Calculations on In substituting for Sn in PbSnSSe (R3m) (1 in 7) with PBEsol yield an a of 4.189 Å, a c-axis lattice parameter of 20.41 Å, a ⟨d⟩ from the doped site to its 6 NNs of 2.871 Å and a ΔV/V (per-atom volumes) of -0.594 %.

Calculations on Ge3Sn3N8 (C2) with PBEsol yield a mean atomic volume of 13 Å³ per atom.